First-principles data

r²SCAN run on SrSc34O6N29 (I4/m) finished: shear modulus = 154 GPa, Young's modulus = 369 GPa
r²SCAN+rVV10 run on rhombohedral MgPdO3 (R-3) finished: volume = 10.4 Å³ per atom